We ran DFT-r2SCAN on ZrTaCoSi2 [I-4m2] and found that its volume is 15.9 Å3/atom.
We ran DFT-PBEsol on LiZn2GaS4 [I-42m] and found that its average electron effective mass is 0.22 mₑ.
We ran DFT-r2SCAN on UNiGa [P-62m] (remark: doubtful) and found that its bulk modulus is 111 GPa.
We ran WC on Hf₃W [Immm] and found that its D(E) averaged from about 0.2 eV below to about 0.2 eV above EF is 0.957 states/eV per atom and its mean magnitude of the group velocity on the Fermi surface is 3.656 10⁵ m/s.
When ordered Ba₂NBr₀.₅I₀.₅ [R-3m] is calculated with MACE-MPA-0 (machine-learned potential), the volume is 31.2 Å3/atom.
When Mg₄IrPtAl₂ [P-6m2] (-1% (0001) biaxial strain) is calculated with DFT-PBEsol, the calculated band-gap energy is 0.00 eV.
We ran DFT-r2SCAN on tetragonal CsAuBr3 perovskite [I4/mmm] and found that its hole effective mass mh* harmonically averaged over directions is 0.193 mₑ.
When Sr₃Ru₂O₇ [I4/mmm] (+1.8% [110]/[001] shear strain) is calculated with DFT-r2SCAN, the D(E) averaged from about 0.4 eV below to about 0.4 eV above EF is 0.258 states/eV per atom, the spin polarization near EF is -82.54 %, the largest local magnetic moment (spin contribution) is 1.252 Bohr magnetons, the strain energy Es is 0.890 meV atom⁻¹ and the shear stress is 1.206 GPa.
When VAl₂ [I4/mmm] is calculated with DFT-PBEsol (remark: not the ground state), the bulk modulus is 123 GPa.
We ran DFT-r2SCAN on Ni2CuAl5 [Imm2] and found that its D(E) averaged from about 0.2 eV below to about 0.2 eV above EF is 0.366 states/eV per atom.
We ran DFT-PBEsol on AlCo2Cu4 [P1] and found that its volume is 11.3 Å3/atom.
We ran SevenNet-0 (machine-learned potential) on PbGe₃S₄ [Pmmm] (remark: without LO-TO splitting) and found that its highest optical phonon frequency at Γ is 233 1/cm.
We ran rev-vdW-DF2 on Hf₄Ag₃PdCu₄ [Cmmm] and found that its calculated band-gap energy is 0.00 eV.
When B20 CoGe [P2₁3] (ε_biax = +1.5% in the (111) plane, all other strains zero) is calculated with DFT-r2SCAN, the strain energy Es is 6.271 meV atom⁻¹ and the average in-plane normal stress (+ tensile, − compressive) is 5.533 GPa.
We ran DFT-PBEsol on NaHg₂GaS₄ [I-42m] and found that its Debye temperature from elastic wave velocities is 187.9 K.
We ran HSE06+BSE on GeSnO₃ [Pm-3m] and found that its median energy of optical transitions is 4.775 eV.